strained cells' stresses (r²SCAN) run on ordered Cd0.5Zn0.5Te [I-42d] finished: longitudinal modulus, as AMSET was given it = 70 GPa
strained cells' stresses (r²SCAN+rVV10) run on ordered Cd0.5Zn0.5Se0.5S0.5 [R3m] finished: longitudinal modulus, as AMSET was given it = 91 GPa
strained cells' stresses (r²SCAN) run on NaInS2 [R-3m] finished: longitudinal modulus, as AMSET was given it = 97 GPa
strained cells' stresses (r²SCAN) run on stannite CuZn2GaSe4 finished: longitudinal modulus, as AMSET was given it = 109 GPa
strained cells' stresses (r²SCAN) run on ordered CdGeAs0.5P1.5 [C2] finished: longitudinal modulus, as AMSET was given it = 119 GPa
strained cells' stresses (r²SCAN) run on Mg4TeSe2S [P-4m2] finished: longitudinal modulus, as AMSET was given it = 71 GPa
strained cells' stresses (r²SCAN) run on Bi3AsSe3 [P21/m] finished: longitudinal modulus, as AMSET was given it = 38 GPa
strained cells' stresses (r²SCAN+rVV10) run on In2TeS2 [I41md] finished: longitudinal modulus, as AMSET was given it = 38 GPa
strained cells' stresses (r²SCAN+rVV10) run on Cd3TeS2 [Fdd2] finished: longitudinal modulus, as AMSET was given it = 75 GPa
strained cells' stresses (r²SCAN) run on Zn2GeS4 [I-42m] finished: longitudinal modulus, as AMSET was given it = 84 GPa
strained cells' stresses (r²SCAN+rVV10) run on Na2Sr3P4 [P21/c] finished: longitudinal modulus, as AMSET was given it = 80 GPa
strained cells' stresses (r²SCAN+rVV10) run on Mg2HgTe3 [Cc] finished: longitudinal modulus, as AMSET was given it = 57 GPa
strained cells' stresses (r²SCAN) run on Sc2O3 [R-3c] finished: longitudinal modulus, as AMSET was given it = 308 GPa
strained cells' stresses (r²SCAN) run on Ag2CdGeSe4 [I-4], temperature: 600, bands: hse06, carriers: electrons, doping: 19 finished: longitudinal modulus, as AMSET was given it = 69 GPa
strained cells' stresses (r²SCAN+rVV10) run on Bi4In2Se9 [P-3c1] finished: longitudinal modulus, as AMSET was given it = 84 GPa
strained cells' stresses (r²SCAN) run on Y4Zr3O12 [P-1] finished: longitudinal modulus, as AMSET was given it = 278 GPa
strained cells' stresses (r²SCAN) run on CsSn2(AsO4)3 [R-3], temperature: 900, bands: hse06, carriers: holes, doping: 19 finished: longitudinal modulus, as AMSET was given it = 117 GPa
strained cells' stresses (r²SCAN+rVV10) run on LiGaTeS [I212121] finished: longitudinal modulus, as AMSET was given it = 65 GPa
strained cells' stresses (r²SCAN+rVV10) run on InGa2Sb3 [Cc] finished: longitudinal modulus, as AMSET was given it = 92 GPa
strained cells' stresses (r²SCAN) run on chalcopyrite CuGaSe2 [I-42d] finished: longitudinal modulus, as AMSET was given it = 113 GPa
strained cells' stresses (r²SCAN+U) run on PbCu2O2 [C2/c], temperature: 600, bands: hse06, carriers: holes, doping: 19 finished: longitudinal modulus, as AMSET was given it = 83 GPa
strained cells' stresses (r²SCAN) run on Al2SiSe [I-42d] finished: longitudinal modulus, as AMSET was given it = 114 GPa
strained cells' stresses (r²SCAN) run on BaBAsO5 [P3121] finished: longitudinal modulus, as AMSET was given it = 143 GPa
strained cells' stresses (r²SCAN+rVV10) run on CdI2-type MgBr2 [P-3m1] finished: longitudinal modulus, as AMSET was given it = 38 GPa